Simulation summary

| crystal | symmetry | method | net magnetization [μB/atom] |
|---|---|---|---|
| tetragonal ZnIn2PbP4 | I-42m, tetragonal | DFT (r2SCAN) | 0.0 |